Computed values

crystal, system, method, remark, result
hydroxylated α-Al₂O₃(0001) surface with 15.3 nm⁻² of bridging OH, "reaction O-H* + SnMe4 → O-SnMe3* + CH4 (first ligand exchange), 1.37 nm² cell", transition-state theory on r2SCAN+rVV10, this method missed its lab check on barriers, log10 of the rate constant (s⁻¹) for reaction from the adsorbed state at 100 °C -9.7; log10 of the rate constant (s⁻¹) for reaction from the adsorbed state at 200 °C -5.0; log10 of the rate constant (s⁻¹) for reaction from the adsorbed state at 300 °C -1.9; log10 of the rate constant (s⁻¹) for reaction from the adsorbed state at 400 °C 0.2
SiO₂(101) surface (α-cristobalite) bearing 4.9 OH/nm² as single silanols, "reaction O-Sb(NMe2)2* + H2S → O-Sb(NMe2)(SH)* + HNMe2 (co-reactant's ligand exchange; following O-H* + Sb(NMe2)3 → O-Sb(NMe2)2* + HNMe2; the grafted Sb is bonded to one O of the surface), 1.63 nm² cell", transition-state theory on rev-vdW-DF2//r2SCAN+rVV10, r2SCAN+rVV10 missed its lab check on barriers, log10 of the rate constant in s⁻¹ from the adsorbed state at 300 °C 9.5; log10 of the rate constant in s⁻¹ from the adsorbed state at 400 °C 9.8
"m-HfO₂(1̄11) surface with mixed hydroxylation, 2.3 bridging and 2.3 terminal OH per nm²", "reaction O-H* + O-Zr(C5H5)(NMe2)2* → (O)2Zr(C5H5)(NMe2)* + HNMe2 (later ligand exchange; following O-H* + ZrCp(NMe2)3 → O-Zr(C5H5)(NMe2)2* + HNMe2; the grafted Zr is bonded to two O of the surface), 1.31 nm² cell", transition-state theory on HSE06-D3(BJ)//r2SCAN+rVV10, r2SCAN+rVV10 missed its lab check on barriers; a higher saddle may lie on the way; the products lie above the transition state, log10[k(100 °C)/s⁻¹] -2.6; log10[k(200 °C)/s⁻¹] 0.8; log10[k(300 °C)/s⁻¹] 3.0; log10[k(400 °C)/s⁻¹] 4.5
clean (110) surface of W, "reaction Me* → CH2* + H* (ligand's decomposition on a metal; following CH4 → Me* + H), 1.13 nm² cell", transition-state theory on RPBE//r2SCAN+rVV10, -, log10[k(100 °C)/s⁻¹] 6.8; log10[k(200 °C)/s⁻¹] 8.2; log10[k(300 °C)/s⁻¹] 9.1; log10[k(400 °C)/s⁻¹] 9.8
"Ge(100)-(2×1), with one OH and one H on each dimer, and every OH on the same side of the row", "reaction O-H* + AlMe3 → O-AlMe2* + CH4 (first ligand exchange), 1.28 nm² cell", transition-state theory on r2SCAN+rVV10, this method missed its lab check on barriers, log10 of the rate constant in s⁻¹ from the adsorbed state at 100 °C 3.1; log10 of the rate constant in s⁻¹ from the adsorbed state at 200 °C 5.2; log10 of the rate constant in s⁻¹ from the adsorbed state at 300 °C 6.6; log10 of the rate constant in s⁻¹ from the adsorbed state at 400 °C 7.5
"H-saturated Si(100)-(2×1) dimer surface, one H per dimer atom", "reaction Si-H* + Sb(OEt)3 → Si-Sb(OEt)2* + EtOH (ligand exchange on a hydrogen-ended surface), 1.18 nm² cell", transition-state theory on r2SCAN+rVV10, not checked against measurements, log10 of the rate constant in s⁻¹ from the adsorbed state at 100 °C 0.6; log10 of the rate constant in s⁻¹ from the adsorbed state at 200 °C 3.2; log10 of the rate constant in s⁻¹ from the adsorbed state at 300 °C 4.8; log10 of the rate constant in s⁻¹ from the adsorbed state at 400 °C 6.0
"fluorinated bixbyite In2O3(111), with 3.4 F per nm²", "ligand transfer F* + SiCl4 → Cl* + SiFCl3, which hands Cl to a top In atom (originally bonded to 3 O and 3 F), 1.78 nm² cell", transition-state theory on r2SCAN+rVV10, this method missed its lab check on barriers; the reagent may bind far more strongly at the surface's O, log10 of the rate constant (s⁻¹) from the adsorbed state at 150 °C 2.4; log10 of the rate constant (s⁻¹) from the adsorbed state at 250 °C 4.2; log10 of the rate constant (s⁻¹) from the adsorbed state at 350 °C 5.3
"hydroxylated ZnO (wurtzite) (0001), 5.6 bridging OH/nm^2", "reaction O-H* + InMe2(dmp) → O-InMe(dmp)* + CH4 (first ligand exchange; dmp = 3-dimethylaminopropyl), 1.08 nm² cell", transition-state theory on RPBE//r2SCAN+rVV10, r2SCAN+rVV10 missed its lab check on barriers; the polar slab has an unscreened field, log10(k/s⁻¹) from an intermediate at 100 °C 0.2; log10(k/s⁻¹) from an intermediate at 200 °C 2.9; log10(k/s⁻¹) from an intermediate at 300 °C 4.6; log10(k/s⁻¹) from an intermediate at 400 °C 5.9
clean (0001) surface of Re, "reaction SiH2Cl2 → SiH2Cl* + Cl* (dissociative adsorption), 1.05 nm² cell", transition-state theory on r2SCAN+rVV10, this method missed its lab check on barriers; a lower path may exist, log10 of the rate constant in s⁻¹ from the adsorbed state at 100 °C 8.2; log10 of the rate constant in s⁻¹ from the adsorbed state at 200 °C 9.3; log10 of the rate constant in s⁻¹ from the adsorbed state at 300 °C 9.9; log10 of the rate constant in s⁻¹ from the adsorbed state at 400 °C 10.4
β-Si₃N₄(0001) functionalized with 6.0 NH₂ and 6.0 NH per square nanometer, "reaction N-H* + TiBr4 → N-TiBr3* + HBr (first ligand exchange), 1.50 nm² cell", transition-state theory on rev-vdW-DF2//r2SCAN+rVV10, r2SCAN+rVV10 missed its lab check on barriers; a lower path may exist, log10(k/s⁻¹) for barrier crossing from an intermediate at 300 °C 5.6; log10(k/s⁻¹) for barrier crossing from an intermediate at 400 °C 6.6
otherwise H-saturated 3C-SiC(001)-2×1 slab, "reaction H(g) + NH2* → NH* + H2(g) (abstraction by a radical) at a surface Si atom, a neighbouring Si bears H, 1.52 nm² cell", transition-state theory on rev-vdW-DF2//r2SCAN+rVV10, r2SCAN+rVV10 missed its lab check on barriers; an electron probably moves on adsorption; the surface has already gained unpaired spins, log10 of the rate constant in s⁻¹ from the adsorbed state at 1100 °C 11.3; log10 of the rate constant in s⁻¹ from the adsorbed state at 1350 °C 11.8; log10 of the rate constant in s⁻¹ from the adsorbed state at 1600 °C 12.1
Rh(111) with a terrace Br density of 4.0 per nm², "etch step *RhBr2 + *Br → RhBr3(g) (the Rh is an adatom, and takes Br from the terrace), 0.99 nm² cell", transition-state theory on rev-vdW-DF2//r2SCAN+rVV10, not checked against measurements; a higher saddle may lie on the way; its electronic state is in doubt; r2SCAN+rVV10's magnetism here may be an artefact; the products lie above the transition state; the saddle may be that of another motion, lg(k/s⁻¹) for passage over the barrier at 25 °C 8.5; lg(k/s⁻¹) for passage over the barrier at 250 °C 10.0; lg(k/s⁻¹) for passage over the barrier at 600 °C 10.8
bare rutile TiO2(110), "etch step *OH + *OH → *O + H2O(g) (H2O forming from OH and a neighbouring OH; once the site has reacted with 2 HCl), 1.15 nm² cell", transition-state theory on r2SCAN+rVV10, not checked against measurements; sensitive to the slab's thickness; the initial surface may have a lower form; the products lie above the transition state, lg(k/s⁻¹) for passage over the barrier at 25 °C -10.1; lg(k/s⁻¹) for passage over the barrier at 250 °C -0.1; lg(k/s⁻¹) for passage over the barrier at 600 °C 5.1
"zinc-blende ZnS(110) with 1 ML H₂S relative to surface Zn, 1/3 ML of it dissociated into SH and H", "reaction S-H* + AlMe3 → S-AlMe2* + CH4 (first ligand exchange), 1.22 nm² cell", transition-state theory on ωB97M-V//r2SCAN+rVV10, r2SCAN+rVV10 missed its lab check on barriers; the reference surface relaxed to a lower form, log10 of the rate constant in s⁻¹ from the adsorbed state at 100 °C 7.5; log10 of the rate constant in s⁻¹ from the adsorbed state at 200 °C 8.5; log10 of the rate constant in s⁻¹ from the adsorbed state at 300 °C 9.2; log10 of the rate constant in s⁻¹ from the adsorbed state at 400 °C 9.6
"(110) face of GaP, otherwise bare", "reaction Ga(CH3)2* → GaCH3* + CH3* (decomposition of an adsorbed fragment; the group's CH3 moves to a surface Ga atom that is bonded to its site, and its Ga atom bonds to a surface Ga atom that is bonded to its site) at two bonded surface atoms (Ga-CH3 and P-Ga(CH3)2), 1.25 nm² cell", transition-state theory on rev-vdW-DF2//r2SCAN+rVV10, r2SCAN+rVV10 missed its lab check on barriers, lg(k/s⁻¹) for passage through the transition state at 400 °C 8.0; lg(k/s⁻¹) for passage through the transition state at 550 °C 8.8; lg(k/s⁻¹) for passage through the transition state at 700 °C 9.3
"amorphous Si2N2O with 1.7 NH2, 3.4 OH and 3.4 NH per nm²", "etch step (*NH)(*O)Si(OH)2 + H2O(g) + H2O(g) → (*O)Si(OH)3 + *NH2 + H2O(g) (H2O breaking the Si-N back bond, with a second H2O as the proton's relay; once the site has reacted with 1 H2O), at the Si that starts bonded to O at 1.62, O at 1.63, O at 1.66 and N at 1.71 Å, whose 1.71 Å bond breaks, 1.18 nm² cell", transition-state theory on rev-vdW-DF2//r2SCAN+rVV10, "r2SCAN+rVV10 missed its lab check on barriers; a higher saddle may lie on the way; its edge-sharing tetrahedra may be unusually reactive; one patch of a glass that a learned potential made; one site of one small amorphous model; the products lie above the transition state; the surface is metastable, as it has a lower form", log10 of the rate constant in s⁻¹ for reaction from the adsorbed state at 25 °C -20.5; log10 of the rate constant in s⁻¹ for reaction from the adsorbed state at 250 °C -6.6; log10 of the rate constant in s⁻¹ for reaction from the adsorbed state at 600 °C 0.7